DFT results

Compound  Space group  Case  Method  Remark  Result
GdScPb  I4/mmm  -  GGA-PBEsol  -  total magnetic moment per atom 2.58 μ_B/atom
hexagonal Zr$_{3}$TaSb$_{2}$As$_{2}$  P$\bar{6}$m2  -  SevenNet-0 (machine-learned potential)  -  VRH shear modulus G 21.50 GPa; Young's modulus E in the Hill approximation 60.15 GPa; c$_{11}$ 105.0 GPa; c$_{12}$ 86.64 GPa; c$_{13}$ 100.0 GPa; c$_{33}$ 141.1 GPa
trigonal SrFe$_{2}$O$_{6}$  P$\bar{3}$1m  -  r²SCAN  not the ground state  largest local spin magnetic moment μ$_{spin}$ 2.470 Bohr magnetons
filled β-cristobalite-type CsTaN2  Fd-3m  -  optB88-vdW  -  cell volume per atom 22.1 A^3/atom
rhombohedral PdPt$_{2}$Si$_{4}$  R$\bar{3}$m  -  r²SCAN  -  cell volume per atom 15.9 A^3/atom
HfZr5GaSb2  Amm2  -2% biaxial strain in the (001) plane  HSE  -  density of states N(E) averaged over approximately E$_{F}$ ± 0.2 eV 0.263 states/eV per atom; strain energy E$_{s}$ 12.52 meV per atom; mean biaxial stress (tension positive) -4.695 GPa
triclinic Hf$_{4}$Pt$_{4}$Zn$_{3}$Cd  P$\bar{1}$  biaxially strained by +1.2% in the (010) plane  GGA-PBEsol  -  density of states N(E) averaged over approximately E$_{F}$ ± 0.4 eV 0.436 states/eV per atom; strain energy E$_{s}$ 4.223 meV per atom; mean biaxial stress (tension positive) 3.303 GPa
MnCu4S5  I-4  +2% biaxial strain in the (001) plane  MACE-MPA-0 (machine-learned potential)  -  cell volume per atom 18.1 A^3/atom
triclinic CsHg  P$\bar{1}$  -  optB88-vdW  -  cell volume per atom 49.2 A^3/atom
rhombohedral Fe$_{3}$Pd$_{4}$  R3  -  MACE-MPA-0 (machine-learned potential)  without LO-TO splitting  maximum zone-center phonon frequency (no LO-TO splitting) 203 cm⁻¹
tetragonal Sb$_{2}$S$_{2}$Se  I4$_{1}$md  -  GGA-PBEsol  -  cell volume per atom 32.8 A^3/atom
hexagonal Cs$_{3}$Cl$_{2}$Br  P$\bar{6}$m2  under uniaxial strain of +0.8% in the [0001] direction  GGA-PBEsol  doubtful  hole effective mass (harmonic mean over directions) 3.943 m₀
cubic Cs$_{2}$ScAgCl$_{6}$  Fm$\bar{3}$m  -  HSE06+BSE  -  ground-state direct-exciton binding energy 1.300 eV; photon energy of the first optically allowed exciton resonance 3.913 eV; index of refraction at 589 nm (excitons included) 1.897
tetragonal Sc$_{4}$TaTiCo$_{6}$  I4/mmm  -  r²SCAN  doubtful  ρ$_{calc}$ 7.038 g/cm³; ⟨d$_{NN}$⟩ 2.642 angstrom; cell parameter a 4.369 angstrom; unit-cell parameter c 18.84 angstrom; average Ti-site bond length (8 nearest neighbors) 2.593 angstrom
VSiC2  P3m1  -1% uniaxial strain along [11-20]  GGA-PBEsol  -  density of states N(E) averaged over approximately E$_{F}$ ± 0.4 eV 0.370 states/eV per atom; strain energy E$_{s}$ 1.066 meV per atom; tension-positive uniaxial stress -3.238 GPa
trigonal HfZrTaS$_{6}$  P3m1  at 1 gigapascals  TASK  -  density of states N(E) averaged over approximately E$_{F}$ ± 0.2 eV 0.256 states/eV per atom